Crystal & Theory & Remark & E$_{form}$ [eV] \\
\hline
three-coordinate oxygen vacancy neighboring strontium in ZrO$_{2}$ at a relative chemical potential Δμ(O) of −4.5 eV & VASP (PBEsol, Makov-Payne) & Fermi level 2 eV below the conduction edge & 2.12 \\
threefold vacancy beside La in polar HfO2 at Δμ(O) = −3.8 eV & our DFT code (r²SCAN, Freysoldt) & Fermi level 2 eV below the conduction edge & 2.36 \\
four-coordinate vacancy in Y$_{2}$O$_{3}$ at a relative chemical potential Δμ(O) of −4 eV & VASP (HSE06 single points, Freysoldt) & Fermi level 2 eV below the conduction edge & 2.33 \\